Calculated properties

Calculations on SnCo$_{2}$ (space group P6$_{3}$/mmc) (at 6 GPa) with DFT (LDA) yield a density of states N(E) averaged over approximately E$_{F}$ ± 0.2 eV of 1.735 states/eV per atom, a spin polarization near the Fermi level of -54.08 % and a maximum spin magnetic moment on a single atom of 0.834 μB.
Calculations on hexagonal InNi$_{2}$ (space group P6$_{3}$/mmc) with revPBE (remark: doubtful) yield a density of states N(E) averaged over approximately E$_{F}$ ± 0.2 eV of 0.713 states/eV per atom.
Calculations on MoSiC2 (space group P-4m2) (+3% biaxial strain in the (001) plane) with DFT (LDA) yield a density of states N(E) averaged over approximately E$_{F}$ ± 0.2 eV of 0.636 states/eV per atom, a mean Fermi speed of 4.053 10⁵ m/s and a mean biaxial stress (tension positive) of 7.870 GPa.
Calculations on MoCuBa$_{2}$Se$_{6}$ (space group I4/m) with AM05 (remark: doubtful: the average over energy may be far from the value at the Fermi level itself, and can even change the other way) yield a density of states N(E) averaged over approximately E$_{F}$ ± 0.2 eV of 0.464 states/eV per atom.
With DFT-PBEsol, we obtain for TiHf$_{3}$CN$_{3}$ (space group I4mm) a density of states N(E) averaged over approximately E$_{F}$ ± 0.2 eV of 0.291 states/eV per atom.
Calculations on PtTaS$_{4}$ (space group P2/m) with rSCAN yield a density of states N(E) averaged over approximately E$_{F}$ ± 0.2 eV of 0.551 states/eV per atom.
With DFT-PBE, we obtain for ordered Zr$_{0.25}$Ti$_{0.75}$Si (space group Pmm2) a density of states N(E) averaged over approximately E$_{F}$ ± 0.2 eV of 0.475 states/eV per atom.
Calculations on SnGe$_{6}$Pb (space group Pm) with DFT-PBE (remark: doubtful) yield a density of states N(E) averaged over approximately E$_{F}$ ± 0.2 eV of 0.105 states/eV per atom.
Calculations on Ni$_{3}$Pt$_{3}$Mn$_{2}$ (space group P4mm) (+3% uniaxial strain along [100]) with DFT-r2SCAN yield a density of states N(E) averaged over approximately E$_{F}$ ± 0.2 eV of 0.515 states/eV per atom, a spin polarization near the Fermi level of -24.55 % and a maximum spin magnetic moment on a single atom of 3.817 μB.
With DFT-PBEsol, we obtain for BiMg$_{3}$ (space group Pm$\bar{3}$m) a density of states N(E) averaged over approximately E$_{F}$ ± 0.2 eV of 0.376 states/eV per atom, a mean Fermi speed of 10.32 10⁵ m/s, a Hill shear modulus of 15.02 GPa, a Hill Young's modulus E$_{H}$ of 40.40 GPa, an elastic stiffness constant C$_{11}$ of 55.99 GPa and an elastic stiffness constant C$_{12}$ of 37.02 GPa.
With DFT (LDA), we obtain for AlRuLa$_{2}$O$_{6}$ (space group P4/mmm) a density of states N(E) averaged over approximately E$_{F}$ ± 0.2 eV of 0.279 states/eV per atom.
Calculations on Cr$_{2}$Ta$_{4}$N$_{3}$ (space group C2/m) with DFT-PBEsol yield a density of states N(E) averaged over approximately E$_{F}$ ± 0.2 eV of 0.629 states/eV per atom, a spin polarization near the Fermi level of 9.29 % and a maximum spin magnetic moment on a single atom of 0.871 μB.
With revPBE, we obtain for NiCoGeSi (space group P2$_{1}$) (-2% biaxial strain in the (001) plane) a density of states N(E) averaged over approximately E$_{F}$ ± 0.2 eV of 0.432 states/eV per atom.
Calculations on Bi$_{2}$Te (space group P4/nmm) (at 1 GPa) with PBE+D3(BJ) yield a density of states N(E) averaged over approximately E$_{F}$ ± 0.2 eV of 0.581 states/eV per atom.
With DFT-PBEsol, we obtain for CoNiB$_{2}$ (space group P2$_{1}$/m) (-1.5% uniaxial strain along [100], other dimensions held) a density of states N(E) averaged over approximately E$_{F}$ ± 0.2 eV of 0.478 states/eV per atom, a strain energy per atom of 2.943 meV per atom and a σ$_{uniaxial}$ (tensile > 0) of -8.374 GPa.
With DFT-PBEsol, we obtain for RhPtO4 (space group Cmmm) (remark: doubtful: the average over energy may be far from the value at the Fermi level itself, and can even change the other way) a density of states N(E) averaged over approximately E$_{F}$ ± 0.2 eV of 0.649 states/eV per atom.
With PW91, we obtain for FeNi (space group Pm$\bar{3}$m) (at 7.5 GPa) a density of states N(E) averaged over approximately E$_{F}$ ± 0.2 eV of 1.513 states/eV per atom, a spin polarization near the Fermi level of -81.26 % and a maximum spin magnetic moment on a single atom of 2.740 μB. In the lab, Fe0.5Ni0.5 (alloy, Fm-3m) at ambient pressure shows an ordered moment of 2.54 μB (single crystal, for Fe, 300 K, disordered, neutron scattering).
With DFT-r2SCAN, we obtain for NbTi$_{3}$ZrN$_{5}$ (space group I4mm) (+1.5% biaxial strain in the (001) plane) a density of states N(E) averaged over approximately E$_{F}$ ± 0.2 eV of 0.426 states/eV per atom, a strain energy per atom of 8.789 meV per atom and a mean biaxial stress (tension positive) of 8.903 GPa.
Calculations on SnInPt (space group F$\bar{4}$3m) with revPBE yield a density of states N(E) averaged over approximately E$_{F}$ ± 0.2 eV of 0.312 states/eV per atom and a mean Fermi speed of 10.65 10⁵ m/s.
Calculations on In2BNAs2 (space group P3m1) with DFT-r2SCAN yield a density of states N(E) averaged over approximately E$_{F}$ ± 0.2 eV of 0.114 states/eV per atom.
With DFT-PBEsol, we obtain for V$_{2}$NPO (space group P2/m) a density of states N(E) averaged over approximately E$_{F}$ ± 0.2 eV of 0.794 states/eV per atom.
Calculations on Sn$_{2}$Ti$_{4}$CN (space group P$\bar{3}$m1) with DFT-PBE yield a density of states N(E) averaged over approximately E$_{F}$ ± 0.2 eV of 0.602 states/eV per atom.
Calculations on Ga2AlNAs2 (space group P3m1) with DFT-PBEsol yield a density of states N(E) averaged over approximately E$_{F}$ ± 0.2 eV of 0.072 states/eV per atom, a Hill shear modulus of 39.06 GPa, a Hill Young's modulus E$_{H}$ of 102.2 GPa, an elastic stiffness constant C$_{11}$ of 134.7 GPa, an elastic stiffness constant C$_{12}$ of 70.05 GPa and an elastic stiffness constant C$_{13}$ of 49.60 GPa.
With DFT (LDA), we obtain for FePt$_{3}$ (space group Pm$\bar{3}$m) (on the lattice of Ni3Fe) a density of states N(E) averaged over approximately E$_{F}$ ± 0.2 eV of 1.193 states/eV per atom and a maximum spin magnetic moment on a single atom of 0.000 μB. In the lab, unstrained FePt3 (Cu3Au type, Pm-3m) shows an ordered moment of 3.3 μB (for Fe, 0 K, saturation moment).